DFT results

formula; space group; case; method; result
monoclinic Ga5MgPt4; Cm; +2% uniaxial strain along [001], other dimensions held; DFT (r2SCAN); "avg. NN distance r_NN 2.564 Å; shortest bond length from Pt to its first coordination sphere 2.507 Å; maximum distance from Pt to its first-shell neighbors 3.118 Å"
Pd5Li; Cmmm; -; PET-OMat-S (machine-learned potential); "shear modulus (VRH average) 42.57 GPa; modulus of elasticity (Hill average) 115.5 GPa; Poisson's ratio (Hill) 0.357; aggregate compressional wave velocity V_P 4.352 km/s; shear sound speed (polycrystalline) 2.055 km/s; Debye characteristic temperature from elastic data 280.4 K"